MgRhPtAl [F-43m] by r2SCAN => formation energy -0.97 eV per atom
NbMo4Pt2Rh [P-4m2] by r2SCAN+SOC => formation energy -0.24 eV per atom
ordered Zn0.25Cd0.75S0.5Se0.5 [Cm] by PBEsol => formation energy -0.62 eV per atom
SrAlGaPo4 [I222] by PET-MAD-S 1.6 (machine-learned potential) => formation energy -0.70 eV per atom
Ti6InBi [P-6m2] by r2SCAN+SOC => formation energy -0.15 eV per atom
SnCSi [P-3m1] by MACE-MPA-0 (machine-learned potential) => formation energy 0.43 eV per atom
CaBe2P2 [P-3m1] by r2SCAN+rVV10 => formation energy -0.86 eV per atom
ScPtPd2 [P4/mmm] by PBEsol => formation energy -0.93 eV per atom
ordered CeMnSi0.25Ge0.75 [I4mm] by PBEsol => formation energy -0.45 eV per atom
LaPtBiO6 [P312] by r2SCAN+rVV10 => formation energy -1.73 eV per atom
In2GaAl3As6 [P31m] by r2SCAN+D3(BJ) (remark: doubtful: it includes the strain energy of another functional's geometry) => formation energy -0.48 eV per atom
BaAuZnIn [R3m] by vdW-DF3-opt2 (remark: doubtful: it includes the strain energy of another functional's geometry) => formation energy -0.42 eV per atom
AlB2-type HfB2 [P6/mmm] by PET-MAD-S 1.6 (machine-learned potential) => formation energy -1.08 eV per atom [lab value: formation enthalpy = -80 kcal/mol, or -1.16 eV/atom (298 K)]
TaAg2 [Cmcm] by SOGGA => formation energy 0.38 eV per atom
eta-Hf3N2 [R-3m] by PBEsol (remark: doubtful: two programs disagree under PBEsol) => formation energy -1.57 eV per atom
Li2InBiTe4 [P2/m] by r2SCAN+D3(BJ)+SOC => formation energy -0.61 eV per atom
NiSnSb [R-3m] by PBEsol => formation energy -0.15 eV per atom
Mg3Ag2In [P4/mmm] by MACE-MPA-0 (machine-learned potential) => formation energy -0.20 eV per atom
Y2CoGe3 [Cm] by r2SCAN+rVV10 => formation energy -0.66 eV per atom
Hf2SnS6 [C2/m] by vdW-DF3-opt1 => formation energy -1.30 eV per atom
InAsO4 [Cmmm] by LDA => formation energy -1.61 eV per atom [lab value: InAsO4 (phase not stated): formation enthalpy = -233.8 kcal/mol (298 K)]
Nb3Cr [Immm] by RPA@r2SCAN => formation energy 0.06 eV per atom
ordered Ca3Si0.5Ge0.5O [Fm-3m] by PBEsol => formation energy -1.59 eV per atom
SrNb2O6 [C2/m] by SevenNet-0 (machine-learned potential) => formation energy -2.80 eV per atom
LiTl2GaF6 [P-3m1] by PBEsol => formation energy -2.35 eV per atom
ordered Nb0.5Ta0.5S1.5Te0.5 [P3m1] by HSE06+D3(BJ) => formation energy -1.04 eV per atom
NaCP [Cc] by PBEsol+D3(BJ) => formation energy 0.78 eV per atom
Ta3Se [Pm-3n] by OFR2 => formation energy 0.03 eV per atom
Sr2ZnGa3 [Cm] by HSE06 (remark: doubtful: it includes the strain energy of another functional's geometry) => formation energy -0.44 eV per atom
Ti4NbMo3N4 [I4mm] by AM05 (remark: doubtful: it includes the strain energy of another functional's geometry) => formation energy -1.10 eV per atom
Rb2SnCl4Br2 [I4/mmm] by GAM => formation energy -1.42 eV per atom
ordered Si0.5Ge0.375Sn0.125 [P3m1] by SCAN => formation energy 0.10 eV per atom